Randomly placed Ar atoms on Si sites in TiSi2 (space group Fddd) (2.9 per 100 lattice sites, or 4% of the Si sites) was studied in GGA-PBEsol, where its typical Ar–Ar nearest-neighbor distance equals 4.95 angstrom, its typical d$_{NN}$(Ar→Ti) equals 2.51 angstrom, its typical d$_{NN}$(Ar→Si) equals 2.77 angstrom, its typical Ti–Ti nearest-neighbor distance equals 3.16 angstrom, its typical d$_{NN}$(Ti→Si) equals 2.54 angstrom and its typical Si–Si nearest-neighbor distance equals 2.51 angstrom.